First-principles data

AuAg3 [I4/mmm, #139], Hg_{Au} defect, site fraction 1/8; r2SCAN+SOC (remark: doubtful: it includes the strain energy of another functional's geometry); energy of substitution 0.07 eV
Pt2NiTe6 [P-31m, #162]; BEEF-vdW; DOS near EF (about ±0.4 eV) 0.476 states/eV per atom
wurtzite-stannite Cu2CdSiSe4, Sn_{Si} defect, site fraction 1/4; LDA (remark: doubtful: it includes the strain energy of another functional's geometry); energy of substitution 0.45 eV
ordered Sr0.5Ca1.5AgPd [P-4m2, #115]; SOGGA (remark: doubtful: it includes the strain energy of another functional's geometry); mixing energy relative to SrCa3Pd4 and SrCa3Ag4 in the P4/mmm structure -6.509 meV per atom
Y3Rh2Au3 [P-62m, #189]; r2SCAN; DOS near EF (about ±0.4 eV) 0.453 states/eV per atom
Na10SrSn12 [I-43m, #217], V_{Na}⁰ defect (16-fold site), relative to the pure elements, supercell of 46 atoms; vdW-DF-C09 (remark: doubtful: it includes the strain energy of another functional's geometry); E_f 1.78 eV
Heusler MnRu2Ga; PBEsol+DMFT (remark: not the ground state); largest local d moment surviving at long times in the paramagnet 2.843 μ_B; maximum short-time (τ = 0) d-shell moment 3.167 μ_B
AgVF6 [P42/mcm], neutral V-on-Ag antisite, 32-atom cell, from the pure elements; HSE06 (remark: doubtful: it includes the strain energy of another functional's geometry); E_f -6.74 eV
HgIn4P4S [R3m, #160], As_{S} defect, site fraction 1/4; HSE06; calculated highest occupied to lowest unoccupied eigenvalue gap 0.000 eV
delafossite AgInO2 [R-3m], Ta substituting for Ag, 1 in 7; rVV10; calculated highest occupied to lowest unoccupied eigenvalue gap 0.000 eV
Rh7Ni [Fm-3m, #225], V_{Rh}⁰ defect (next to 2 Ni and 10 Rh), supercell size: 32 atoms; AM05 (remark: doubtful); net magnetic moment of the simulation cell (spin only) 6.439 μ_B
CaMg2Au2 [I4/mmm, #139], Sr_{Ca} defect, site fraction 1/5; PBEsol; energy of substitution -0.05 eV
modified-fluorite RuO2; HSEsol; DOS near EF (about ±0.4 eV) 0.271 states/eV per atom
CdIn4Sb4S [R3m, #160]; HSE06; calculated Eg^dir 0.261 eV
MgAu6 [P4/mmm, #123], V_{Au}⁰ defect (12-fold site), supercell size: 28 atoms; MS1; DOS near EF (about ±0.4 eV) 0.281 states/eV per atom
Nb8FeCo7Si8 [Fmm2, #42], closely spaced impurity pair; r2SCAN+rVV10; pair interaction energy (negative = attractive) 0.092 eV
RbLiPdF6 [P312], (11-20) surface, 10.5 Å film; WC; valence band maximum below the vacuum level 7.36 eV
Nb3Ir4Zn [P4/mmm, #123], (1 1 0) face, d_slab = 6.1 Å; r2SCAN; E_vac − EF 4.63 eV
RbScHgBr6 [P312, #149], (11-20) face, d_slab = 3.5 Å; PBEsol; valence band maximum below the vacuum level 6.64 eV
RbIn4I5 [I4/m, #87], (1 0 0) face, d_slab = 10.9 Å; LDA; EA 2.98 eV
ordered PbS0.125Te0.875 [P-1, #2], V_{Te}⁰ defect (site 4 of 4), relative to the pure elements, supercell of 32 atoms; PBEsol; E_f 2.07 eV
Zr2Sc16As6P9S3 [P-1, #2], middle impurity pair; HSE06; DOS near EF (about ±0.4 eV) 0.201 states/eV per atom
ZrCo2Zn [P4/mmm, #123], Cd_{Zn} defect, site fraction 1/8; HISS; DOS near EF (about ±0.4 eV) 0.168 states/eV per atom
Al6PAs5 [P-4m2, #115], Al_{i}⁰ defect, relative to the pure elements, supercell of 48 atoms; revTPSS (remark: doubtful: it includes the strain energy of another functional's geometry); E_f 3.63 eV
Ba2TiSnS6 [P4mm]; SevenNet-l3i5 (machine-learned potential); V/N 26.9 A^3/atom
MgPdAu6 [I4/mmm, #139], (1 0 0) face, d_slab = 4.0 Å; PBEsol; DOS near EF (about ±0.2 eV) 0.458 states/eV per atom
ordered Zn0.1Cd0.1Hg0.8S0.4Se0.6 [C222, #21]; r2SCAN; V/N 27.3 A^3/atom
ordered In0.5Ga0.25Al0.25Te [C2, #5], (1 0 0) face, d_slab = 10.5 Å; PET-OMat-S (machine-learned potential) (remark: doubtful: the cells may differ in a second way, such as a distortion that only some of them made, so their differences needn't come from the stated change); specific surface energy 0.24 J/m^2
Pd2Au [I4/mmm, #139], Zr_{Au} defect, site fraction 1/9; LDA; DOS near EF (about ±0.4 eV) 1.014 states/eV per atom
ordered TiTaGe1.5Si2.5 [C2, #5]; WC; DOS near EF (about ±0.4 eV) 0.320 states/eV per atom
Mg2LaPt [Cmcm, #63]; LDA; calculated electronic band gap 0.00 eV
ordered Sc0.8Ga0.2N [I4/mmm, #139], In_{Sc} defect (site 2 of 2), site fraction 1/20; HSE06 (remark: doubtful: it includes the strain energy of another functional's geometry); energy of substitution 4.96 eV